Simulation summary

dangling bond of O3≡Si• type near the SiO<sub>2</sub>/Si<sub>0.75</sub>Ge<sub>0.25</sub>(001) interface (Si<sub>0.75</sub>Ge<sub>0.25</sub> strained to Si), 3.6 Å into the amorphous SiO2 from interface 2, total charge 0, reaction: Si-H + HCl → Si-Cl + H2 | r2SCAN+rVV10 (remark: one path at one site in one model; not checked against measurements) | relative energy of the initial configuration (zero: neutral passivated defect alone + gaseous HCl) -0.33 eV | saddle-point energy measured from the neutral passivated site and a gas-phase HCl molecule at infinite separation 1.23 eV | final-state energy minus the summed energies of the separate neutral passivated site and gas-phase HCl molecule -0.85 eV | ΔE of reaction, isolated reactants to isolated products -1.04 eV
undercoordinated C atom with three Si neighbours near the interface of 4H-SiC/SiO<sub>2</sub> on the polar faces of the 4H-SiC, 0.8 Å into the 4H-SiC from interface 2, the C face, (000-1), of 4H-SiC against SiO2, total charge 0, reaction: C-H + HCl → C-Cl + H2 | r2SCAN+rVV10 (remark: one path at one site in one model; not checked against measurements) | relative energy of the initial configuration (zero: neutral passivated defect alone + gaseous HCl) -0.07 eV | saddle-point energy measured from the neutral passivated site and a gas-phase HCl molecule at infinite separation 6.06 eV | final-state energy minus the summed energies of the separate neutral passivated site and gas-phase HCl molecule 2.27 eV | ΔE of reaction, isolated reactants to isolated products 2.31 eV